Calculations on Nb4BBi2 (I4/m, tetragonal) with r2SCAN yield a heat of formation of -0.3 eV/atom.
Calculations on Cu2Pd2Ti (C2/m, monoclinic) with r2SCAN yield a heat of formation of -0.4 eV/atom.
With r2SCAN, we obtain for Ga8Ag3Mg2 (C2/m, monoclinic) a heat of formation of 0.0 eV/atom.
With r2SCAN, we obtain for K2PuZrS4 (P2/m) a heat of formation of -1.9 eV/atom.
Calculations on Tl2CrUCl8 (P-1) with r²SCAN+U+rVV10 yield a heat of formation of -1.6 eV/atom.
Calculations on Cu2AgI4 (P-42m, tetragonal) with r²SCAN+rVV10 yield a heat of formation of -0.2 eV/atom.
With r2SCAN, we obtain for GaTlGeF6 (C2, monoclinic) a heat of formation of -2.4 eV/atom.
With r2SCAN, we obtain for Pu3YK4O12 (I4/mmm, tetragonal) a heat of formation of -2.8 eV/atom.
Calculations on Cd2Cs3Br2Cl5 (I4/mmm, tetragonal) with r²SCAN+rVV10 yield a heat of formation of -1.9 eV/atom.
Calculations on C17H11Cl2CuHgN5 (P-1, triclinic) with r²SCAN+rVV10 yield a heat of formation of 0.0 eV/atom.
Calculations on Rb3ZnO3 (C2/m) with r2SCAN yield a heat of formation of -1.3 eV/atom.
With r2SCAN, we obtain for SnZnLa2 (P21/m, monoclinic) a heat of formation of -0.6 eV/atom.
Calculations on Hg3UTe2Cl6 (P21/c) with r²SCAN+rVV10 yield a heat of formation of -1.3 eV/atom.
With r²SCAN+rVV10, we obtain for Au2Ba3Sb2 (C2/m, monoclinic) a heat of formation of -1.0 eV/atom.
Calculations on CdCa4F10 (R-3m, rhombohedral) with r2SCAN yield a heat of formation of -3.9 eV/atom.
With r²SCAN+rVV10, we obtain for CuAuCl4 (C2/c) a heat of formation of -0.6 eV/atom.